Calculated properties

HSE06 hybrid DFT run on potassium rhodium selenide KRhSe2 in R3m, No. 160, (11-20) facet, film thickness 7.7 Å finished: calculated Eg (direct) = 1.252 eV
r2SCAN meta-GGA run on Mo-Cr-Rh compound MoCr3Rh4 in I4/mmm, No. 139, (100) facet, film thickness 5.6 Å (remark: not the ground state; doubtful) finished: magnetic moment = 1.14 Bohr magnetons per atom